Relaxed structures from a DFT study of an O vacancy holding one H in amorphous In-Sn oxide (In:Sn = 5:1)

They can include metastable forms and reference structures, such as a clean host or a free molecule. Learned potentials proposed many of the starting structures, and made any amorphous part.

A periodic cell (HIn50O94Sn10, charge +1), relaxed in r2SCAN:
155
Lattice="12.685 0 0 0 12.685 0 0 0 12.685" pbc="T T T"
O 1.662 6.567 0.08
O 9.995 2.509 0.228
Sn 9.846 9.773 0.308
O 1.885 2.674 0.548
In 7.483 11.976 0.461
In 8.129 3.363 0.71
O 6.809 6.695 0.718
O 2.239 12.587 0.928
In 9.012 6.425 1.044
In 3.161 7.878 0.96
O 3.903 5.369 1.129
O 1.178 9.212 1.085
O 5.558 12.15 1.063
In 10.217 0.697 1.228
O 8 1.209 1.238
O 3.683 10.028 1.18
O 12.349 4.564 1.299
In 1.773 4.8 1.284
O 4.549 2.171 1.389
O 6.474 9.353 1.51
O 9.37 11.355 1.484
O 12.291 0.863 1.571
O 11.212 9.416 1.707
O 6.614 3.67 2.183
O 9.171 4.591 2.154
In 12.675 7.863 2.223
In 2.007 10.814 2.282
In 2.907 1.477 2.444
O 10.895 6.742 2.47
In 4.599 4.157 2.648
O 8.479 7.739 2.639
In 5.276 10.702 2.635
In 6.439 1.398 2.673
O 1.771 6.82 2.746
Sn 6.449 7.768 2.753
O 4.38 7.901 2.767
O 2.442 3.647 2.974
In 11.156 4.687 3.009
In 10.757 10.869 3.162
O 3.608 11.831 3.264
O 10.409 0.263 3.379
O 6.742 12.112 3.408
O 0.14 11.212 3.513
In 12.495 0.92 3.748
In 7.841 4.396 3.844
O 4.817 2.185 3.86
O 6.529 6.108 3.888
O 8.081 2.283 4.029
O 11.09 2.828 3.999
O 1.812 0.928 4.087
Sn 9.883 7.708 4.058
O 2.082 9.328 4.148
Sn 3.049 7.47 4.247
O 6.358 9.33 4.222
O 3.947 5.483 4.318
O 12.01 8.32 4.254
O 9.456 9.747 4.261
O 12.555 5.138 4.59
O 9.357 5.667 4.702
In 7.8 10.987 4.715
In 2.064 4.53 4.827
Sn 9.682 1.471 4.898
Sn 0.384 9.939 5.182
In 3.015 12.025 5.194
O 11.657 1.105 5.754
Sn 5.061 2.456 5.759
O 6.485 3.976 5.765
In 5.55 5.946 5.781
O 1.937 6.479 5.837
O 8.877 12.556 5.79
In 12.448 6.81 5.941
O 4.287 7.786 5.864
O 1.032 3.108 5.96
In 11.711 3.566 5.971
O 4.796 11.087 5.971
O 10.058 7.783 6.094
O 11.373 10.768 6.099
O 1.341 11.416 6.171
In 5.801 9.242 6.315
O 3.59 3.628 6.368
O 3.619 0.994 6.474
O 9.614 2.784 6.521
O 6.377 1.236 6.589
O 0.42 8.636 6.688
O 7.807 10.249 6.711
In 9.049 6.027 6.8
O 7.178 7.094 6.845
O 11.135 5.431 6.921
In 9.876 9.641 7.059
Sn 2.256 2.301 7.247
In 12.376 12.355 7.162
In 7.415 2.94 7.48
In 5.028 12.397 7.528
In 2.974 6.991 7.697
O 4.877 5.878 7.789
In 8.442 12.357 7.784
O 8.324 4.621 8.23
O 1.087 0.985 8.252
In 10.369 2.272 8.447
O 12.093 3.39 8.359
O 5.38 8.951 8.37
O 10.843 0.268 8.532
O 0.575 6.724 8.531
O 10.985 8.725 8.64
O 2.429 8.798 8.581
O 5.648 2.782 8.745
Sn 0.37 8.854 8.691
In 6.401 7.194 8.826
O 3.574 11.701 8.792
O 6.588 12.167 8.807
O 8.39 1.558 8.854
O 2.495 3.363 8.901
In 11.67 5.449 8.957
O 0.171 10.933 8.959
O 9.232 10.845 9.064
In 4.36 4.404 9.252
O 9.868 6.236 9.622
In 3.927 9.798 9.632
O 3.145 6.123 9.658
In 1.829 12.229 9.766
In 0.781 2.823 9.947
O 7.65 8.452 10.129
In 7.338 10.671 10.116
In 6.234 1.381 10.205
H 10.071 3.073 10.18
In 11.068 11.625 10.192
In 8.317 4.87 10.341
In 9.807 8.209 10.297
O 6.417 5.777 10.37
O 0.015 4.832 10.746
In 1.454 6.484 10.717
O 0.498 8.361 10.666
O 2.004 1.317 10.943
In 9.124 1.529 11.114
O 5.459 10.265 11.093
O 2.576 10.643 11.122
O 7.546 0.059 11.172
O 4.618 0.662 11.255
O 7.551 2.996 11.298
O 4.459 3.957 11.293
O 11.024 9.868 11.377
O 12.202 2.193 11.46
O 0.218 12.005 11.48
O 10.194 12.63 11.825
In 0.645 9.983 11.908
O 4.524 7.687 12.013
In 3.683 2.27 12.146
O 8.045 10.188 12.126
O 9.37 4.974 12.176
In 5.193 5.704 12.186
In 6.429 8.621 12.22
In 11.362 3.986 12.269
O 9.575 7.888 12.394
In 4.099 11.558 12.364
Sn 0.754 1.002 12.601

A periodic cell (HIn50O94Sn10, charge +1), relaxed in HSE06:
155
Lattice="12.685 0 0 0 12.685 0 0 0 12.685" pbc="T T T"
O 1.73 6.557 0.057
O 10.001 2.51 0.229
Sn 9.834 9.784 0.291
In 7.49 12.02 0.444
O 1.904 2.651 0.57
In 8.149 3.36 0.719
O 6.817 6.685 0.726
In 3.174 7.888 0.945
O 2.24 12.572 0.931
In 9.007 6.431 1.049
O 5.567 12.088 1.022
O 3.93 5.322 1.133
O 1.156 9.218 1.087
In 10.239 0.697 1.198
O 3.67 10.011 1.156
O 8.005 1.219 1.26
O 12.373 4.579 1.298
In 1.794 4.827 1.304
O 4.55 2.171 1.404
O 9.383 11.372 1.447
O 6.461 9.315 1.522
O 12.303 0.847 1.556
O 11.19 9.412 1.69
O 6.641 3.664 2.2
O 9.189 4.599 2.155
In 12.67 7.89 2.261
In 2.013 10.797 2.278
In 2.878 1.511 2.398
O 10.9 6.751 2.491
In 5.285 10.698 2.609
In 4.614 4.133 2.654
O 1.754 6.808 2.742
O 8.462 7.695 2.674
In 6.517 1.424 2.756
Sn 6.438 7.748 2.764
O 4.37 7.865 2.759
O 2.446 3.66 2.983
In 11.177 4.693 3.001
In 10.759 10.875 3.125
O 10.414 0.266 3.349
O 3.604 11.737 3.286
O 6.739 12.109 3.406
O 0.131 11.178 3.509
In 12.505 0.898 3.726
In 7.863 4.415 3.842
O 4.86 2.201 3.875
O 6.525 6.099 3.909
O 1.824 0.909 4.03
O 11.126 2.83 3.988
O 8.121 2.308 4.059
Sn 9.874 7.707 4.071
O 2.037 9.268 4.144
Sn 3.045 7.446 4.237
O 6.344 9.33 4.22
O 9.46 9.756 4.208
O 3.946 5.472 4.33
O 11.989 8.31 4.28
O 12.564 5.145 4.592
O 9.364 5.662 4.717
In 7.812 10.97 4.687
In 2.07 4.523 4.838
Sn 9.726 1.465 4.89
Sn 0.37 9.927 5.188
In 3.004 12.043 5.184
O 11.676 1.044 5.703
Sn 5.046 2.472 5.77
O 6.472 3.97 5.808
In 5.552 5.946 5.8
O 1.948 6.472 5.849
O 4.291 7.78 5.843
O 8.858 12.574 5.764
In 12.476 6.809 5.94
O 1.018 3.113 5.968
In 11.708 3.598 5.953
O 4.759 11.111 6.002
O 9.98 7.809 6.093
O 11.372 10.743 6.124
O 1.332 11.413 6.138
In 5.75 9.281 6.294
O 3.569 3.617 6.378
O 3.596 1.007 6.462
O 9.704 2.784 6.488
O 6.336 1.258 6.626
O 0.408 8.631 6.699
O 7.787 10.26 6.678
In 9.06 6.012 6.805
O 11.155 5.464 6.92
O 7.189 7.014 6.891
In 9.86 9.65 7.079
Sn 2.234 2.298 7.248
In 12.377 12.34 7.152
In 7.381 2.958 7.522
In 4.991 12.424 7.543
In 2.989 7.009 7.698
In 8.355 12.357 7.732
O 4.859 5.878 7.801
O 1.094 0.97 8.232
O 8.422 4.558 8.249
O 5.343 8.923 8.335
In 10.372 2.253 8.414
O 12.079 3.399 8.383
O 10.92 0.286 8.555
O 0.533 6.743 8.566
O 2.416 8.79 8.592
O 10.965 8.753 8.659
Sn 0.353 8.851 8.701
O 8.397 1.544 8.795
O 5.651 2.806 8.794
In 6.397 7.209 8.832
O 3.554 11.718 8.799
O 6.552 12.169 8.813
O 2.481 3.334 8.905
In 11.657 5.444 8.964
O 0.179 10.921 8.967
O 9.205 10.9 9.019
In 4.317 4.407 9.255
O 3.094 6.105 9.633
O 9.875 6.239 9.645
In 3.92 9.818 9.601
In 1.809 12.234 9.766
In 0.766 2.827 9.954
O 7.655 8.488 10.109
In 7.346 10.694 10.122
In 6.229 1.398 10.23
H 10.088 3.015 10.178
In 11.064 11.627 10.178
In 9.792 8.204 10.303
In 8.329 4.877 10.352
O 6.455 5.808 10.38
In 1.431 6.494 10.713
O 0.499 8.381 10.676
O 0.005 4.839 10.753
O 1.998 1.316 10.941
In 9.143 1.55 11.091
O 5.454 10.252 11.059
O 2.583 10.653 11.11
O 7.558 0.09 11.161
O 4.623 0.685 11.28
O 7.571 3.004 11.307
O 4.462 3.973 11.29
O 10.985 9.877 11.357
O 12.235 2.213 11.496
O 0.218 11.996 11.488
O 10.198 12.652 11.797
In 0.666 9.992 11.906
O 4.554 7.673 12.027
O 8.023 10.21 12.135
In 3.697 2.291 12.16
O 9.387 4.975 12.184
In 5.212 5.703 12.197
In 6.426 8.635 12.226
In 11.374 3.99 12.287
In 4.102 11.547 12.343
O 9.533 7.906 12.4
Sn 0.773 0.99 12.597

A periodic cell (HIn50O94Sn10, charge -1), relaxed in r2SCAN:
155
Lattice="12.685 0 0 0 12.685 0 0 0 12.685" pbc="T T T"
O 9.828 2.453 0.001
Sn 9.863 10.108 0.204
In 7.512 12.155 0.537
In 7.928 3.346 0.576
O 1.856 2.608 0.709
O 6.817 6.677 0.762
In 9.033 6.543 0.926
In 3.198 7.84 0.856
O 2.249 12.583 0.93
O 1.283 9.095 0.998
O 5.549 12.187 1.031
O 3.898 5.252 1.068
O 3.73 10.026 1.147
In 10.149 0.742 1.302
In 1.74 4.794 1.317
O 8.016 1.281 1.436
O 12.322 4.564 1.387
O 4.512 2.167 1.456
O 6.438 9.319 1.496
O 11.306 9.556 1.528
O 12.229 0.899 1.627
O 9.249 11.326 1.757
O 9.13 4.566 2.011
In 0.016 7.837 2.096
In 2.068 10.791 2.189
O 6.533 3.679 2.288
O 10.9 6.759 2.334
In 2.883 1.453 2.51
O 8.491 7.713 2.63
In 5.29 10.728 2.575
In 4.536 4.135 2.691
O 1.769 6.708 2.725
O 4.395 7.75 2.671
Sn 6.467 7.753 2.727
In 6.38 1.459 2.784
O 2.388 3.66 3.034
In 11.062 4.712 3.045
In 10.882 10.844 3.177
O 3.617 11.874 3.244
O 0.319 11.177 3.34
O 6.656 12.146 3.438
O 10.49 0.268 3.464
In 12.484 1.007 3.775
In 7.837 4.431 3.78
O 6.558 6.152 3.93
O 4.732 2.188 3.993
O 8.035 2.325 4.042
O 11.092 2.822 4.034
Sn 9.963 7.685 3.957
O 2.246 9.251 4.014
O 12.092 8.322 4.086
O 1.776 0.96 4.174
Sn 3.113 7.391 4.188
O 6.349 9.353 4.205
O 9.519 9.689 4.239
O 3.954 5.395 4.41
O 12.496 5.183 4.634
O 9.412 5.655 4.603
In 7.839 10.945 4.577
In 1.948 4.636 4.806
Sn 9.596 1.467 4.877
Sn 0.572 9.856 4.965
In 3.176 12.057 5.21
O 11.545 10.84 5.532
O 8.743 12.552 5.683
O 6.527 3.999 5.789
In 5.642 5.957 5.819
O 1.965 6.574 5.827
O 4.376 7.782 5.777
O 11.671 1.174 5.938
Sn 5.085 2.561 5.866
O 1.065 3.231 6.045
In 11.676 3.577 6.024
O 10.233 7.728 5.979
In 12.451 6.805 6.082
O 4.879 11.137 6.101
O 1.525 11.259 6.082
In 5.894 9.271 6.363
O 3.591 1.036 6.511
O 9.564 2.742 6.486
O 0.293 8.751 6.605
O 8.046 10.139 6.601
In 9.03 6.117 6.745
In 10.171 9.717 6.665
O 6.33 1.326 6.755
O 3.708 3.638 6.805
O 7.183 7.25 6.832
O 11.037 5.386 6.91
In 12.559 12.14 6.993
Sn 2.209 2.299 7.327
In 7.565 2.868 7.649
In 3.237 7.169 7.648
In 8.448 12.021 7.725
In 5.028 12.541 7.675
O 4.989 5.864 7.833
O 10.625 12.042 7.835
In 10.616 1.577 7.983
O 8.16 4.796 8.103
O 1.009 0.901 8.185
O 11.856 3.293 8.34
O 5.097 8.692 8.294
O 0.326 6.745 8.357
O 2.369 8.828 8.53
O 10.958 9.017 8.509
O 6.597 11.652 8.533
Sn 0.333 8.831 8.639
O 8.631 1.307 8.714
In 11.5 5.41 8.941
In 6.432 7.152 8.873
O 0.271 10.928 8.919
O 3.554 11.764 8.857
O 5.885 2.901 9.023
O 2.297 3.237 9.062
In 4.225 4.299 9.11
O 9.77 6.55 9.387
O 3.02 6.04 9.477
O 9.114 10.781 9.543
In 3.893 9.824 9.608
In 1.779 12.214 9.823
O 11.228 0.99 9.882
In 0.431 2.605 9.921
In 11.095 11.551 10.024
In 9.613 8.556 10.146
H 9.335 3.33 10.167
In 8.51 5.028 10.214
O 7.437 8.528 10.175
In 7.197 10.976 10.337
O 6.58 5.767 10.475
In 1.382 6.379 10.629
O 0.527 8.294 10.594
O 12.527 4.857 10.683
In 9.408 1.311 10.912
O 1.876 1.286 10.979
In 6.218 2.16 10.971
O 5.349 10.303 11.118
O 2.541 10.621 11.135
O 7.497 0.409 11.214
O 4.508 3.865 11.23
O 4.614 0.809 11.31
O 11.11 9.841 11.29
O 0.178 11.958 11.563
O 12.302 2.386 11.792
In 0.584 9.911 11.884
O 4.588 7.607 11.967
O 9.532 5.197 12.069
In 3.51 2.303 12.195
In 5.297 5.625 12.208
In 6.494 8.616 12.19
O 7.916 10.377 12.224
O 10.03 12.275 12.152
O 9.344 8.185 12.338
In 4.087 11.626 12.33
In 11.277 4.063 12.362
Sn 0.706 0.949 12.675
O 1.674 6.478 12.682

A periodic cell (HIn50O94Sn10, charge -1), relaxed in HSE06:
155
Lattice="12.685 0 0 0 12.685 0 0 0 12.685" pbc="T T T"
O 9.832 2.446 0.006
Sn 9.855 10.118 0.197
In 7.506 12.175 0.511
In 7.932 3.331 0.592
O 1.865 2.599 0.703
O 6.824 6.67 0.764
In 3.205 7.874 0.842
In 9.032 6.55 0.925
O 2.231 12.575 0.936
O 1.259 9.097 0.987
O 5.554 12.134 1.002
O 3.919 5.193 1.072
O 3.707 10.025 1.133
In 10.148 0.73 1.295
In 1.755 4.813 1.322
O 8.016 1.274 1.449
O 12.333 4.577 1.377
O 4.508 2.147 1.48
O 6.412 9.29 1.5
O 11.275 9.552 1.53
O 12.222 0.901 1.607
O 9.252 11.338 1.742
O 9.132 4.568 2.013
In 0.008 7.866 2.123
In 2.058 10.787 2.19
O 6.541 3.655 2.316
O 10.902 6.764 2.345
In 2.864 1.45 2.478
O 8.477 7.684 2.643
In 5.292 10.726 2.558
In 4.536 4.098 2.7
O 1.742 6.696 2.732
O 4.379 7.729 2.666
Sn 6.455 7.735 2.726
In 6.435 1.465 2.853
O 2.379 3.659 3.029
In 11.071 4.716 3.032
In 10.87 10.845 3.165
O 0.302 11.124 3.334
O 3.611 11.814 3.259
O 6.652 12.134 3.445
O 10.499 0.271 3.459
In 12.475 1.044 3.75
In 7.843 4.438 3.774
O 6.545 6.147 3.936
O 4.765 2.19 4.016
O 11.11 2.833 4.029
Sn 9.955 7.684 3.95
O 2.213 9.211 4.017
O 1.763 0.936 4.115
O 8.08 2.338 4.066
O 12.068 8.32 4.097
Sn 3.1 7.372 4.18
O 6.35 9.344 4.207
O 9.512 9.689 4.217
O 3.939 5.379 4.411
O 12.485 5.181 4.643
O 9.401 5.652 4.601
In 7.838 10.94 4.586
In 1.925 4.638 4.784
Sn 9.631 1.459 4.896
Sn 0.556 9.847 4.966
In 3.165 12.056 5.207
O 11.531 10.811 5.565
O 8.735 12.562 5.679
O 6.519 4.006 5.811
In 5.631 5.953 5.825
O 1.959 6.556 5.822
O 4.359 7.765 5.77
O 11.685 1.167 5.9
Sn 5.086 2.573 5.883
O 1.079 3.234 6.044
In 11.685 3.576 6.026
O 10.21 7.713 5.966
In 12.45 6.798 6.091
O 4.862 11.129 6.105
O 1.502 11.269 6.051
In 5.863 9.261 6.336
O 3.583 1.032 6.498
O 9.606 2.73 6.493
O 0.305 8.736 6.599
O 8.058 10.149 6.599
In 9.023 6.089 6.719
In 10.155 9.681 6.663
O 6.31 1.352 6.791
O 3.723 3.615 6.845
O 7.181 7.223 6.841
O 11.041 5.383 6.914
In 12.545 12.146 6.974
Sn 2.21 2.289 7.323
In 3.209 7.148 7.637
In 7.564 2.878 7.681
In 8.472 12.036 7.726
In 5.037 12.527 7.658
O 4.971 5.883 7.84
O 10.638 12.106 7.848
In 10.623 1.604 8.02
O 8.211 4.785 8.11
O 1.01 0.892 8.163
O 0.303 6.763 8.35
O 5.12 8.721 8.279
O 11.876 3.296 8.353
O 2.374 8.815 8.522
O 10.958 9.023 8.502
O 6.624 11.704 8.542
Sn 0.333 8.837 8.629
O 8.638 1.33 8.717
O 3.559 11.785 8.849
In 11.499 5.421 8.943
In 6.426 7.172 8.868
O 0.27 10.927 8.916
O 5.905 2.943 9.058
O 2.305 3.211 9.058
In 4.216 4.302 9.112
O 2.974 6.019 9.448
O 9.793 6.555 9.433
O 9.124 10.795 9.534
In 3.889 9.845 9.571
In 1.775 12.223 9.807
O 11.21 0.998 9.916
In 0.454 2.632 9.932
In 11.098 11.563 10.025
H 9.324 3.356 10.179
In 8.513 5.052 10.23
O 7.448 8.538 10.174
In 9.624 8.56 10.153
In 7.204 10.95 10.318
O 6.593 5.801 10.476
In 1.38 6.393 10.636
O 0.54 8.31 10.581
O 12.532 4.879 10.678
In 9.398 1.309 10.927
O 1.873 1.278 10.975
In 6.221 2.171 10.981
O 5.345 10.296 11.085
O 2.546 10.637 11.111
O 7.495 0.422 11.211
O 4.496 3.88 11.23
O 4.619 0.829 11.341
O 11.104 9.852 11.29
O 0.181 11.956 11.565
O 12.33 2.411 11.792
In 0.592 9.921 11.867
O 4.61 7.6 11.989
O 9.553 5.207 12.081
In 3.525 2.319 12.214
In 5.301 5.623 12.218
In 6.499 8.618 12.189
O 7.906 10.388 12.222
O 10.02 12.272 12.153
O 9.334 8.201 12.344
In 4.092 11.615 12.309
In 11.281 4.064 12.363
Sn 0.71 0.95 12.664
O 1.743 6.476 12.667

A periodic cell (In50O95Sn10), relaxed in r2SCAN:
155
Lattice="12.685 0 0 0 12.685 0 0 0 12.685" pbc="T T T"
Sn 0.815 0.973 0.046
O 1.718 6.483 0.072
O 10.118 2.54 0.234
Sn 9.806 9.749 0.226
In 7.675 12.088 0.163
O 2.12 2.53 0.7
In 8.151 3.374 0.681
O 6.801 6.653 0.739
O 5.761 12.013 0.826
In 3.156 7.855 0.939
In 8.998 6.443 1.031
O 2.308 12.514 0.956
O 1.213 9.167 1.071
O 3.744 10.007 1.134
O 8.05 1.24 1.23
O 3.965 5.274 1.156
In 1.853 4.708 1.273
O 9.561 11.489 1.267
O 4.714 1.954 1.412
O 12.42 4.646 1.391
In 10.202 0.877 1.456
O 6.531 9.281 1.507
O 11.22 9.385 1.586
O 12.304 0.95 1.697
O 6.642 3.676 2.166
O 9.217 4.569 2.156
In 0.01 7.809 2.195
In 2.084 10.78 2.274
In 3.016 1.473 2.498
O 10.885 6.746 2.454
In 5.373 10.721 2.506
In 6.467 1.423 2.675
O 8.459 7.667 2.667
In 4.681 4.236 2.777
O 1.793 6.795 2.759
Sn 6.436 7.73 2.762
O 4.374 7.85 2.75
O 2.518 3.648 3.019
In 10.818 10.852 3.045
In 11.173 4.705 3.059
O 3.712 11.771 3.27
O 0.179 11.186 3.448
O 6.742 12.134 3.357
O 10.419 0.218 3.454
In 12.556 0.911 3.841
In 7.874 4.403 3.837
O 6.446 6.023 3.845
O 4.839 2.247 3.922
O 8.123 2.293 3.994
O 11.085 2.819 4.032
Sn 9.903 7.726 4.046
O 1.888 0.83 4.082
O 2.126 9.326 4.119
O 9.445 9.768 4.102
O 12.024 8.304 4.217
O 6.363 9.315 4.206
Sn 3.052 7.469 4.254
O 3.923 5.498 4.396
O 12.532 5.165 4.665
O 9.316 5.724 4.728
In 7.795 10.986 4.657
In 2.032 4.535 4.833
Sn 9.671 1.452 4.934
Sn 0.407 9.9 5.111
In 3.096 11.971 5.208
O 6.444 3.957 5.737
O 8.749 12.579 5.741
O 11.637 1.085 5.805
O 1.027 2.971 5.794
In 5.54 5.939 5.807
O 1.901 6.468 5.838
Sn 5.016 2.456 5.855
O 4.256 7.8 5.896
O 11.38 10.721 5.937
In 11.722 3.578 5.994
In 12.418 6.807 6.112
O 10.058 7.854 6.081
O 4.85 11.082 6.072
O 1.361 11.38 6.115
In 5.841 9.197 6.316
O 3.59 0.979 6.533
O 9.569 2.776 6.542
O 3.524 3.632 6.455
O 6.354 1.216 6.639
O 0.471 8.671 6.677
O 7.796 10.288 6.668
In 9.017 6.16 6.848
O 7.062 7.247 6.763
O 11.034 5.392 6.933
In 9.894 9.724 7.046
In 12.357 12.214 7.121
Sn 2.152 2.276 7.24
In 7.483 3.008 7.439
In 5.044 12.423 7.622
In 2.877 6.905 7.686
O 4.814 5.864 7.813
In 8.357 12.298 7.771
O 7.877 4.926 8.099
O 10.472 12.494 8.083
O 1.03 0.869 8.201
O 12.211 3.283 8.179
In 10.508 1.996 8.301
O 0.412 6.708 8.441
O 5.559 9.043 8.477
O 2.419 8.723 8.599
O 11.021 8.808 8.576
O 5.62 2.825 8.657
Sn 0.346 8.843 8.699
O 8.345 1.583 8.82
In 6.387 7 8.801
O 3.595 11.62 8.814
O 2.378 3.177 8.983
In 11.476 5.263 8.986
O 0.157 10.953 9.006
O 6.611 12.193 9.005
O 9.026 10.508 9.054
In 4.223 4.309 9.246
O 9.702 6.424 9.338
O 2.991 6.014 9.61
In 3.861 9.705 9.663
In 1.817 12.155 9.704
O 10.054 3.637 9.824
In 7.061 10.222 9.75
In 0.57 2.484 9.924
O 11.35 1.174 10.068
In 6.425 1.524 10.099
In 8.386 4.912 10.234
O 7.536 8.193 10.224
In 9.733 8.335 10.175
In 10.835 11.775 10.159
O 6.392 5.627 10.405
In 1.348 6.473 10.721
O 0.487 8.4 10.684
O 12.495 5.06 10.774
O 1.998 1.111 10.996
In 9.533 1.915 10.985
O 5.384 10.177 11.071
O 2.496 10.661 11.138
O 4.888 0.67 11.193
O 7.599 2.87 11.314
O 4.399 3.896 11.294
O 10.919 9.977 11.263
O 9.04 12.631 11.3
O 12.587 12.023 11.834
O 12.625 2.583 11.866
In 0.528 10.04 11.948
O 4.518 7.615 12.003
O 8 10.148 12.021
In 3.812 2.153 12.169
O 9.296 4.989 12.197
In 5.21 5.629 12.192
In 6.419 8.57 12.233
In 11.388 4.191 12.331
O 9.615 7.861 12.311
In 4.128 11.533 12.302

A periodic cell (HIn50O94Sn10, charge +1), relaxed in r2SCAN:
155
Lattice="12.685 0 0 0 12.685 0 0 0 12.685" pbc="T T T"
O 1.609 6.556 0.066
O 9.971 2.56 0.184
O 1.785 2.831 0.241
Sn 9.841 9.744 0.296
In 7.465 11.984 0.502
In 8.078 3.386 0.687
O 6.787 6.686 0.709
In 8.99 6.424 1.027
In 3.147 7.836 0.954
O 2.312 12.611 0.974
O 3.878 5.388 1.096
O 1.166 9.198 1.081
O 5.526 12.144 1.055
In 10.237 0.782 1.217
O 8.024 1.232 1.239
In 1.746 4.758 1.232
O 3.671 10.014 1.179
O 12.31 4.559 1.306
O 9.472 11.443 1.343
O 4.467 2.228 1.354
O 6.465 9.341 1.485
O 12.326 0.921 1.557
O 11.189 9.394 1.706
O 9.141 4.584 2.135
O 6.598 3.626 2.226
In 12.665 7.826 2.183
In 2.017 10.761 2.306
O 10.878 6.732 2.442
In 3.101 1.302 2.579
In 4.555 4.113 2.581
O 8.47 7.742 2.612
In 5.285 10.683 2.619
O 1.767 6.813 2.728
Sn 6.438 7.758 2.732
In 6.608 1.411 2.807
O 4.372 7.894 2.759
O 2.415 3.566 2.915
In 11.122 4.685 3.025
In 10.775 10.911 3.106
O 10.43 0.291 3.345
O 3.631 11.812 3.292
O 6.849 12.061 3.31
O 0.156 11.199 3.496
In 12.541 0.959 3.728
In 7.834 4.414 3.842
O 4.851 2.057 3.851
O 6.533 6.118 3.885
O 11.095 2.832 4.02
Sn 9.89 7.73 4.019
O 1.844 0.873 4.143
O 8.141 2.3 4.081
Sn 3.039 7.445 4.232
O 12.018 8.291 4.231
O 2.09 9.327 4.158
O 6.36 9.325 4.197
O 9.475 9.766 4.181
O 3.928 5.445 4.264
O 12.553 5.122 4.575
O 9.371 5.67 4.673
In 7.815 10.956 4.71
In 2.041 4.492 4.766
Sn 9.736 1.447 4.933
Sn 0.359 9.91 5.172
In 3.012 11.93 5.24
O 11.688 1.066 5.708
O 6.454 3.941 5.708
In 5.52 5.911 5.746
Sn 5.04 2.408 5.76
O 1.936 6.446 5.823
O 4.275 7.758 5.84
O 8.881 12.531 5.767
O 1.01 3.072 5.916
In 12.45 6.781 5.914
In 11.698 3.554 6.01
O 4.821 11.033 5.958
O 10.029 7.803 6.057
O 11.36 10.747 6.079
O 1.325 11.355 6.197
O 3.557 3.586 6.298
In 5.837 9.174 6.301
O 3.616 0.945 6.478
O 6.385 1.189 6.539
O 9.649 2.736 6.588
O 0.396 8.601 6.683
O 7.813 10.233 6.701
In 9.03 6.06 6.763
O 7.132 7.146 6.785
O 11.118 5.435 6.911
In 9.87 9.637 7.059
In 12.356 12.344 7.137
Sn 2.233 2.263 7.205
In 7.421 2.941 7.422
In 5.051 12.353 7.506
In 2.987 6.983 7.675
O 4.873 5.847 7.756
In 8.463 12.366 7.774
O 1.071 0.952 8.23
O 8.184 4.712 8.157
O 10.77 0.256 8.443
O 12.13 3.37 8.35
O 5.346 8.899 8.351
In 10.337 2.311 8.608
O 0.545 6.695 8.573
O 10.975 8.728 8.636
O 2.409 8.774 8.576
O 5.616 2.751 8.668
Sn 0.357 8.824 8.69
O 8.264 1.556 8.832
In 6.403 7.165 8.792
O 3.58 11.665 8.764
O 6.591 12.132 8.81
O 2.51 3.318 8.858
In 11.647 5.406 8.953
O 0.156 10.921 8.961
O 9.22 10.829 9.062
In 4.353 4.375 9.208
O 3.13 6.094 9.629
O 9.851 6.226 9.586
In 3.925 9.766 9.62
In 1.831 12.194 9.734
In 0.811 2.808 9.936
In 6.203 1.33 10.134
O 7.639 8.45 10.122
In 7.346 10.66 10.128
In 11.054 11.597 10.108
In 8.295 4.861 10.29
In 9.79 8.195 10.276
O 6.416 5.797 10.362
In 1.443 6.464 10.698
O 0.475 8.351 10.67
O 0.013 4.741 10.755
O 1.985 1.283 10.895
In 9.021 1.604 11.032
O 5.459 10.255 11.08
O 2.583 10.624 11.108
O 7.577 0.054 11.199
O 4.607 0.659 11.24
O 4.474 3.958 11.247
O 7.467 3.035 11.3
H 11.425 1.315 11.431
O 10.999 9.908 11.364
O 12.15 2.078 11.461
O 0.258 11.997 11.528
O 10.449 0.253 11.628
In 0.643 9.974 11.902
O 4.496 7.688 11.991
In 3.678 2.293 12.11
O 9.331 4.995 12.145
In 5.173 5.705 12.146
O 8.037 10.188 12.148
In 6.412 8.605 12.198
In 11.317 4.051 12.271
In 4.108 11.534 12.341
O 9.598 7.866 12.367
Sn 0.867 0.973 12.642
